BaAgZn2Pb in Imm2 by r2SCAN meta-GGA → mass per unit volume 7.651 g cm⁻³, mean distance to the closest neighbouring atom 2.862 Å, mean separation ⟨d⟩ between lead and its 5 closest neighbors 2.854 Å
Y<sub>2</sub>Ba<sub>2</sub>Te<sub>3</sub>SeH<sub>2</sub> in Fmmm, orthorhombic by HSE06 hybrid DFT → mass per unit volume 5.083 g cm⁻³, mean distance to the closest neighbouring atom 2.768 Å, cell length a 8.690 Å, b-axis lattice constant 11.57 Å, cell length c 11.91 Å, mean separation ⟨d⟩ between selenium and its 2 closest neighbors 2.776 Å
Sn<sub>3</sub>O<sub>4</sub> in Pbam, orthorhombic by r2SCAN meta-GGA → mass per unit volume 6.085 g cm⁻³, mean distance to the closest neighbouring atom 2.106 Å, cell length a 7.520 Å, b-axis lattice constant 9.405 Å, cell length c 3.242 Å, mean separation ⟨d⟩ between tin and its 6 closest neighbors 2.440 Å
PbZn<sub>3</sub>Se<sub>4</sub> in Pm-3m, cubic by r2SCAN meta-GGA → mass per unit volume 6.907 g cm⁻³, mean distance to the closest neighbouring atom 2.786 Å, cell length a 5.571 Å, mean separation ⟨d⟩ between lead and its 6 closest neighbors 2.786 Å, mean separation ⟨d⟩ between zinc and its 6 closest neighbors 2.786 Å
Hf<sub>3</sub>Pd<sub>2</sub>Si<sub>4</sub> in C2/m, monoclinic by r2SCAN meta-GGA → mass per unit volume 9.805 g cm⁻³, mean distance to the closest neighbouring atom 2.478 Å, cell length a 10.05 Å, b-axis lattice constant 3.972 Å, cell length c 7.823 Å, conventional unit cell angle β 111.0 degrees
orthorhombic Ni₂Pt₄RuIrMo₈ in No. 44 by r2SCAN meta-GGA → mass per unit volume 13.91 g cm⁻³, mean distance to the closest neighbouring atom 2.713 Å, cell length a 5.477 Å, b-axis lattice constant 8.917 Å, cell length c 9.577 Å, mean separation ⟨d⟩ between ruthenium and its 12 closest neighbors 2.739 Å
monoclinic Mg₂BeTeSeS in No. 8 by HSE06 hybrid DFT → mass per unit volume 3.434 g cm⁻³, mean distance to the closest neighbouring atom 2.389 Å, cell length a 21.23 Å, b-axis lattice constant 4.065 Å, cell length c 7.015 Å, conventional unit cell angle β 108.8 degrees
BaSr3Mg2S4Br4 in Amm2 by HSE06 hybrid DFT → mass per unit volume 3.838 g cm⁻³, mean distance to the closest neighbouring atom 2.781 Å, cell length a 6.958 Å, b-axis lattice constant 6.957 Å, cell length c 16.03 Å, mean separation ⟨d⟩ between barium and its 14 closest neighbors 3.594 Å
TlAgMnSnBr6 in R3 by DFT (PBEsol) → mass per unit volume 5.377 g cm⁻³, mean distance to the closest neighbouring atom 2.742 Å, cell length a 7.395 Å, cell length c 18.89 Å, mean separation ⟨d⟩ between thallium and its 6 closest neighbors 3.254 Å, mean separation ⟨d⟩ between silver and its 6 closest neighbors 2.884 Å
Sr3Zr2PbO9 in P-3m1 by HSE06 hybrid DFT → mass per unit volume 6.117 g cm⁻³, mean distance to the closest neighbouring atom 2.241 Å, cell length a 5.885 Å, cell length c 7.210 Å, mean separation ⟨d⟩ between strontium and its 12 closest neighbors 2.943 Å
PtPdOCl<sub>2</sub> in C2/c, monoclinic by r2SCAN meta-GGA → mass per unit volume 6.312 g cm⁻³, mean distance to the closest neighbouring atom 2.144 Å, cell length a 9.095 Å, b-axis lattice constant 9.145 Å, cell length c 6.641 Å, conventional unit cell angle β 132.3 degrees
SnAl<sub>3</sub>Cu<sub>12</sub> in P-6m2, hexagonal by r2SCAN meta-GGA → mass per unit volume 7.934 g cm⁻³, mean distance to the closest neighbouring atom 2.560 Å, cell length a 5.244 Å, cell length c 8.457 Å, mean separation ⟨d⟩ between tin and its 12 closest neighbors 2.650 Å, mean separation ⟨d⟩ between aluminum and its 12 closest neighbors 2.607 Å
La3PdPtGe4 in Cm by r2SCAN meta-GGA → mass per unit volume 8.004 g cm⁻³, mean distance to the closest neighbouring atom 2.721 Å, cell length a 11.44 Å, b-axis lattice constant 4.347 Å, cell length c 8.577 Å, conventional unit cell angle β 101.2 degrees
ordered Sn<sub>0.5</sub>GeSi<sub>3.5</sub>C in Cm, monoclinic by DFT (PBEsol) → mass per unit volume 3.864 g cm⁻³, mean distance to the closest neighbouring atom 2.121 Å, cell length a 13.76 Å, b-axis lattice constant 3.603 Å, cell length c 8.749 Å, conventional unit cell angle β 106.2 degrees
GaAlTe<sub>5</sub> in I-4, tetragonal by HSE06 hybrid DFT → mass per unit volume 5.349 g cm⁻³, mean distance to the closest neighbouring atom 2.697 Å, cell length a 8.126 Å, cell length c 6.907 Å, mean separation ⟨d⟩ between gallium and its 4 closest neighbors 2.647 Å, mean separation ⟨d⟩ between aluminum and its 4 closest neighbors 2.644 Å
ordered CdSe<sub>0.25</sub>Te<sub>0.5</sub>S<sub>0.25</sub> in Pm, monoclinic by r2SCAN meta-GGA → mass per unit volume 5.453 g cm⁻³, mean distance to the closest neighbouring atom 2.651 Å, cell length a 7.692 Å, b-axis lattice constant 4.446 Å, cell length c 7.699 Å, conventional unit cell angle β 109.4 degrees